Computed values

compound	symmetry	system	method	remark	result
Co1 Fe6 Pt1	P4/mmm, tetragonal	-	PET-OMat-S (machine-learned potential)	without LO-TO splitting	maximum zone-center phonon frequency (no LO-TO splitting) 278 cm-1
C1 Li4 O1 Se6	P31m, trigonal	-	MACE-MPA-0 (machine-learned potential)	doubtful: it relaxed to a cell whose proportions differ from the given one's by over 8%	volume 18.8 Å³/atom
Ca1 O2 Ru1 Se1	P4/mmm, tetragonal	-	LDA	-	electronic density of states near the Fermi level (within about 0.2 eV) 0.500 states/eV per atom
rock-salt SrTe	-	+1.6% (001) biaxial strain, out-of-plane dimension fixed	r²SCAN	doubtful	electron band mass 0.37 m0
TiSn2Te6	P-3m1	-	optB88-vdW	-	volume 32.2 Å³/atom
cubic perovskite SrZrO$_3$	-	-	LDA	-	electron band mass 0.47 m0
Al1 Hg4 Sr5	P4/mmm, tetragonal	-	r²SCAN	-	calculated energy band gap 0.00 eV
Co3 Ho2 Si5	Ibam, orthorhombic	-	PBE	-	volume 14.7 Å³/atom